MAB phase Mn2AlB2 by DFT-r2SCAN → equilibrium crystal shape (ECS) elongation 1.25, flatness of the minimum-surface-energy crystal shape 1.01, surface area fraction of the dominant form on the equilibrium crystal shape 43 %, weighted surface energy of the Wulff shape 2.027 J/m², E_f of a 5 nm nanoparticle -0.239 eV atom⁻¹, Wulff crystal sphericity 0.91
C15 SrIr2 by DFT-r2SCAN → equilibrium crystal shape (ECS) elongation 1, flatness of the minimum-surface-energy crystal shape 1, surface area fraction of the dominant form on the equilibrium crystal shape 45 %, weighted surface energy of the Wulff shape 1.357 J/m², E_f of a 5 nm nanoparticle -0.126 eV atom⁻¹, Wulff crystal sphericity 0.96
Ta2N [P-31m, no. 162] by DFT-r2SCAN → equilibrium crystal shape (ECS) elongation 1.05, flatness of the minimum-surface-energy crystal shape 1, surface area fraction of the dominant form on the equilibrium crystal shape 55 %, weighted surface energy of the Wulff shape 2.65 J/m², E_f of a 5 nm nanoparticle -0.752 eV atom⁻¹, Wulff crystal sphericity 0.93
Zr5Ge2Te2 [Cmce, no. 64] by r²SCAN+rVV10 → equilibrium crystal shape (ECS) elongation 1.02, flatness of the minimum-surface-energy crystal shape 2.06, surface area fraction of the dominant form on the equilibrium crystal shape 48 %, weighted surface energy of the Wulff shape 1.13 J/m², E_f of a 5 nm nanoparticle -0.747 eV atom⁻¹, Wulff crystal sphericity 0.85